Computed values

r2SCAN+rVV10//rev-vdW-DF2 predicts that the reaction Ru(acac)3* → Ru(CH3C(O)CHC(CH2)O)(acac)2* + H* on Ru(0001) precovered with 5.0 H per nm² (1.59 nm² cell, acac: acetylacetonate) (remark: the same calculation in rev-vdW-DF2 missed its lab check on clean surfaces' barriers; the search may have missed a lower arrangement of the layer) has an energy barrier for the surface reaction from the adsorbed initial state of 0.07 eV and a transition-state destabilization relative to the clean surface, both energies referenced to the gas (positive = less stable) of 0.27 eV. RPBE//rev-vdW-DF2 gives the bond scission of adsorbed CO2 that gives CO* and O* on molybdenum (321) an energy barrier for the surface reaction from the adsorbed initial state of 0.45 eV and a transition-state energy referenced to the vapour-phase reactant of -0.63 eV.